Calculations on an O atom (bonded to 1 In, 2 Ga and 1 Zn; 3.74 Å from the defect) at an O vacancy holding one H (charge -1; as H on metal; the missing O was bonded to 3 In; nearest metals In at 1.6 Å, In at 2.1 Å, In at 2.2 Å, Ga at 2.9 Å and Ga at 3.5 Å) in melt-quenched amorphous InGaZnO4 (quench rate 3 K/ps) with r2SCAN meta-GGA (remark: not checked against measurements; a learned potential made the glass; metals trap two of the electrons, and in HSE06 such forms are almost never as stable as charge +1; without the cell's charged background, about 0.2 eV higher per unit of positive charge; with the core hole its sign may differ) yield an initial-state ΔBE(O 1s) vs. the O mean in the defect-free film of 0.51 eV and a ΔEB(O 1s, initial state) with respect to the same site in the defect-free cell of 0.04 eV.